Hg6STe5 (P3m1, trigonal) by DFT-r2SCAN → atomic volume 34.0 Å^3/atom
Rb3ErV2O8 (P-3m1, trigonal), (11-20) in-plane biaxial strain of +2.4% by DFT-PBEsol (remark: not the ground state) → total magnetic moment per atom 0.21 Bohr magnetons per atom